We ran rSCAN on ZrSn₂GeO₈ (space group Pm, monoclinic) (remark: doubtful: it includes the strain energy of another functional's geometry) and found that its energy of mixing from Sn3GeO8 and Zr3GeO8 in the P2/m structure is 4.634 meV/atom.